Ho2Mg (I4/mmm)
functional: r²SCAN+rVV10
crystallographic density D_x: 6.92 g/cm³
total density of states (TDOS) at E_F: 0.84 per eV per atom

rhombohedral ScTi4S8 (R-3m, rhombohedral)
functional: a learned potential, Reuss's bound at 300 K, on a structure that the potential relaxed and DFT didn't
bulk modulus in the Reuss approximation at 300 K computed with a machine-learned force field: 65.5 GPa